compound	case	functional	remark	result
hydroxylated (-111) surface of monoclinic HfO2 with 2.3 terminal and 2.3 bridging OH groups per nm²	Cl atom (bonded to Si, and to Hf of the surface) of intact adsorbed SiCl2, coverage 0.76 per nm²	HSE06 ΔSCF on r²SCAN+rVV10 geometries	not checked against measurements; at best metastable, as a reacted form is lower	Cl 2p3/2 core-level shift (CLS) from the line of Cl bound to Si in gas-phase SiCl2 -2.54 eV
bare TiN(100)	Cl atom (bonded to Ti of the surface) of the adsorbed product of the step TaCl5 → TaCl4* + Cl*, coverage 0.86 per nm²	PBEsol ΔSCF on r²SCAN+rVV10 geometries	not checked against measurements; the product may have lower forms	ΔE_B(Cl 2p3/2) + Φ(adsorbate-free surface), relative to the average over 5 Cl bonded to Ta in gaseous TaCl5 -5.17 eV
pristine (10-10) facet of β-phase Si3N4	Cl atom (bonded to Si, and to Si of the surface) of intact adsorbed SiH2Cl2, coverage 0.76 per nm²	r²SCAN ΔSCF on r²SCAN+rVV10 geometries	not checked against measurements; at best metastable, as a reacted form is lower	Cl 2p3/2 core-level shift (CLS) from the line of Cl bound to Si in gas-phase SiH2Cl2 0.36 eV; initial-state component of the Cl 2p3/2 binding energy shift with respect to Cl bound to Si in gaseous SiH2Cl2 2.12 eV; core-hole screening part of the Cl 2p3/2 CLS relative to Cl bonded to Si in an isolated SiH2Cl2 molecule -1.76 eV
bare, unpassivated amorphous Al2O3	Cl atom (bonded to Al) of intact adsorbed AlCl3, coverage 0.90 per nm²	HSE06 ΔSCF on r²SCAN+rVV10 geometries	not checked against measurements; one small patch, and a learned potential made the glass; partly dissociated, with a bond stretched by over 18%; a bond of the surface opens	Cl 2p3/2 core-level shift (CLS) from the line of Cl bound to Al in gas-phase AlCl3 -1.50 eV